Computed values

Task: estimate the PBEsol result for AgCu7 (Fm-3m).
Answer: DOS near EF (about ±0.2 eV) 0.320 states/eV per atom

Task: estimate the PBEsol result for Cd2Al3GaS8 (C2).
Answer: theoretical band-gap energy 2.72 eV

Q: What does MACE-MPA-0 (machine-learned potential) give for Sc2TiP3 (P-3m1)?
A: The elastic modulus C44 is 106.9 GPa, the VRH Poisson's ratio is 0.186, the polycrystalline longitudinal elastic wave velocity vl is 7.694 km s⁻¹, the transverse sound velocity vt of the polycrystalline aggregate is 4.778 km s⁻¹ and the Debye temperature from elastic wave velocities is 605.7 K.

Task: estimate the r2SCAN result for MgHg7S4Se4 (P3m1).
Answer: mean atomic volume 27.5 Å^3/atom